| crystal | case | theory | remark | forward barrier on the proposed reaction coordinate, measured from the adsorbed reactant [eV] |
|---|---|---|---|---|
| the reaction SiH4* → SiH3* + H* on Mo(110) precovered with 1.7 (CH3)3CN per nm² | 1.75 nm² cell | RPBE//rev-vdW-DF2 | an adsorbed state may be short-lived; it may split as it lands; no saddle was found on the path; the top lies below the separated reactants or products | -0.01 |
| transfer of the CH$_{3}$C(O)CHC(CH$_{2}$)O ligand from adsorbed Ru(CH$_{3}$C(O)CHC(CH$_{2}$)O) to the Ru(10$\bar{1}$5) surface, giving Ru* and CH$_{3}$C(O)CHC(CH$_{2}$)O* | - | RPBE//rev-vdW-DF2 | no saddle, and the path may rise further | 0.95 |
| SiH(CH$_{3}$)$_{2}$(a) → Si(CH$_{3}$)$_{2}$(a) + H(a) on the Ir(111) facet | - | RPBE//rev-vdW-DF2 | no saddle was found on the path | 0.00 |